Simulation summary

When the reaction [C4H7O]* + HfCp(NMe2)3 → NMe2* + [C4H7O]Hf(C5H5)(NMe2)2* (HfCp(NMe2)3 = (cyclopentadienyl)tris(dimethylamido)hafnium) at a full inhibitor layer of butanal (bound by butanal → C4H7O* + ½ H2; 3.8 per nm²) on clean Ru(0001) surface (simulation cell cross-section 1.57 nm²) is calculated with r2SCAN+rVV10 (remark: not checked against measurements; a product has no bond to the surface, and might desorb), the energy of the adsorbed products relative to the separated reactants is -0.38 eV.
When the reaction WO(C2H4)Cl3* → WOCl3* + C2H4* on W(110) is calculated with optB88-vdW//rev-vdW-DF2 (remark: this method puts whole depositions too far uphill; a bond is so stretched that an adsorbate may be little more than its pieces), the reaction energy with each species adsorbed separately is -1.01 eV.
We ran RPBE//rev-vdW-DF2 on the conversion of adsorbed MoO2(C2H5)Br and adsorbed hydrogen into adsorbed MoO2Br and adsorbed C2H6 on Mo(110) (remark: this method puts whole depositions too far uphill) and found that its reaction energy with each species adsorbed separately is 0.07 eV.
When the reaction SiMe3(NMe2) → SiMe3* + NMe2* (with further changes of bonds; SiMe3(NMe2) = (dimethylamino)trimethylsilane) on hydroxylated m-HfO2(-111) (2.3 terminal OH/nm², 2.3 bridging OH/nm²) (simulation cell cross-section 1.31 nm²) is calculated with HSE06-D3(BJ)//r2SCAN+rVV10 (remark: not checked against measurements; other bonds change too), the energy of the adsorbed products relative to the separated reactants is -2.69 eV.
When the reaction O-[C4H12NSi]* + Hf(NEtMe)4 → O-Hf(NEtMe)3* + [C4H12NSi]NEtMe (Hf(NEtMe)4 = tetrakis(ethylmethylamido)hafnium) at a full inhibitor layer of bis(dimethylamino)dimethylsilane (bound by SiMe2(NMe2)2 + H* → SiC4H12N* + C2H7N; 2.1 per nm²) on amorphous SiO2 with 4.1 OH/nm² (simulation cell cross-section 1.45 nm²) is calculated with optB88-vdW//r2SCAN+rVV10 (remark: not checked against measurements; one patch of a glass that a learned potential made; the separated products may be too high; the slab has a lower form), the E(separated products) − E(separated reactants) is -0.27 eV.
We ran r2SCAN+rVV10//rev-vdW-DF2 on dissociation of adsorbed CH3O into CH3* and O* on Si-terminated C54 TiSi2(111) (remark: not checked against measurements) and found that its reaction energy with each species adsorbed separately is -1.03 eV.
We ran RPBE//rev-vdW-DF2 on the reaction MoN(CO)2* → Mo(CO)2* + N* on Mo/N-terminated β-Mo2N(001) (remark: this method puts whole depositions too far uphill; the surface itself rearranges) and found that its reaction energy with each species adsorbed separately is -0.38 eV.
When cyclo[CH2CH2CHCHCH2CHCHCH](ads) + O(ads) → cyclo[CH2CHCHCH2CHCHCHCH](ads) + OH(ads) on Cu(111) is calculated with optB88-vdW//rev-vdW-DF2 (remark: not checked against measurements), the reaction energy with each species adsorbed separately is -0.13 eV.
We ran optB88-vdW//rev-vdW-DF2 on the reaction cyclo[C(CHCH)CHCHCHCH]* + O* → cyclo[C(CHCH)CCHCHCH]* + OH* on Ir(211) (remark: not checked against measurements) and found that its reaction energy with each species adsorbed separately is 0.16 eV.
When the reaction Ru(dmbd)(CO)3 → Ru(dmbd)(CO)2* + CO* (Ru(dmbd)(CO)3 = tricarbonyl(2,3-dimethylbutadiene)ruthenium) at a full inhibitor layer of ethanol (bound by EtOH → C2H5O* + ½ H2; 6.7 per nm²) on bare TiN(100) (1.78 nm² cell) is calculated with rev-vdW-DF2//r2SCAN+rVV10 (remark: not checked against measurements), the energy of the adsorbed products relative to the separated reactants is 1.07 eV.
When decomposition of adsorbed CCHCHCHCC to adsorbed CCHCHCHC and adsorbed atomic carbon on the Rh(211) surface is calculated with RPBE//rev-vdW-DF2 (remark: not checked against measurements), the reaction energy with each species adsorbed separately is -0.55 eV.
We ran r2SCAN+rVV10//rev-vdW-DF2 on the step in which adsorbed H2O and adsorbed I react to give adsorbed HI and adsorbed OH on Al/Sc-terminated Al3Sc(111) (remark: not checked against measurements) and found that its reaction energy with each species adsorbed separately is 0.71 eV.
We ran HSE06-D3(BJ)//r2SCAN+rVV10 on the reaction [C5H5N]* + Mo(CO)6 → [C5H5N]Mo(CO)5* + CO at a full inhibitor layer of pyridine (bound by pyridine → pyridine*; 0.9 per nm²) on amorphous Al2O3 with 7.2 OH/nm² (simulation cell cross-section 1.11 nm²) (remark: not checked against measurements; a product has no bond to the surface, and might desorb; one patch of a glass that a learned potential made; other bonds change too; the slab has a lower form) and found that its energy of the adsorbed products relative to the separated reactants is 0.38 eV and its E(separated products) − E(separated reactants) is 0.71 eV.
When the reaction Al(CH3)2Cl* → Al(CH3)2* + Cl* on Al-terminated RuAl(100) is calculated with RPBE//rev-vdW-DF2 (remark: this method puts whole depositions too far uphill), the reaction energy with each species adsorbed separately is 0.38 eV.
We ran rev-vdW-DF2//r2SCAN+rVV10 on the reaction Si-H* + Ru(C6H6)(chd) → Si-Ru(C6H6)(chd·H)* (Ru(C6H6)(chd) = (benzene)(1,3-cyclohexadiene)ruthenium) on H-capped silicon (100)-(2×1) surface, one H on each atom of the dimers (simulation cell cross-section 1.18 nm²) (remark: not checked against measurements) and found that its energy of the adsorbed products relative to the separated reactants is -0.60 eV.
When the elementary step SiCl2* → SiCl* + Cl* at the Si/Ti-terminated (0001) surface of Ti5Si3 is calculated with r2SCAN+rVV10//rev-vdW-DF2 (remark: not checked against measurements; run without spin, with rev-vdW-DF2's change with spin added; the program warned about an electronic state), the reaction energy with each species adsorbed separately is -0.87 eV.